First-principles data

1. ScAsSe (space group I4/mmm): HSE12s volume 19.5 Å³/atom
2. orthorhombic Ca2Pd2Ag (space group Immm, No. 71): r²SCAN formation energy -0.61 eV/atom
3. orthorhombic YTiB4 (space group Immm, No. 71): PBEsol longitudinal speed of sound in a polycrystal 9.848 km/s, transverse speed of sound in a polycrystal 6.411 km/s, elastic Debye temperature 967.9 K
4. InGa3AlN5 (space group R3m), -1.6% biaxial strain in the (0001) plane: PBEsol volume 11.7 Å³/atom
5. tetragonal ScTaO4 (scandium tantalate) (space group I4_1md, No. 109), at the lattice parameters of IrTaO4: GW (G0W0 from HSE06) calculated smallest direct gap 5.663 eV
6. half-Heusler MgPtSb: WC density of states within about 0.2 eV of the Fermi level 0.419 states/eV per atom, mean Fermi velocity 7.925 10⁵ m/s
7. tetragonal PoGa2S4 (space group I4/m, No. 87), under biaxial strain of +2.4% in the (001) plane: vdW-DF-cx volume 23.9 Å³/atom
8. orthorhombic Y2HfTi3Ir4 (space group C222, No. 21), -1.6% strain applied along the [100] axis: PET-OMAD-S (machine-learned potential) (remark: without LO-TO splitting) highest zone-center phonon frequency 327 cm-1